First-principles data

At the PBEsol+DMFT level, Ba1 Cu1 I1 O6 [P312] shows a largest lasting moment of a d shell in the paramagnet of 1.587 μB and a largest instantaneous moment of a d shell of 1.677 μB.